DFT results

Within MS1, KAg₃CdC₆N₆ (P312) is found to have a cell volume per atom of 20.9 Å³ per atom.

Within LDA, Al4N2AsSb (Pmm2) (-1% biaxial strain in the (100) plane) is found to have a calculated band gap of 0.00 eV.

Within LDA, Pb2ZrTiO6 (Fm-3m) is found to have a calculated direct band gap of 2.390 eV.

Within r²SCAN, Ti₈AsP₃Sb₄ (I4/mmm) is found to have a density of states N(E) averaged over approximately EF ± 0.4 eV of 0.622 states/eV per atom.

Within HSE06, BaMgAg₂As₂O₈ (P-3) is found to have an effective mass of electrons of 0.36 m0.

Within HSE06, LuSc₂ZnN (P4/mmm) is found to have a lowest zone-center optical phonon frequency (negative if imaginary) of 110.9 cm^-1.

CaS₂C₂O₆Br₆ (R-3) was studied in r2SCAN+D3(BJ), where its effective mass of electrons equals 1.12 m0.

WPt₂Co (Cmcm) was studied in HSE06, where its calculated band gap equals 0.00 eV.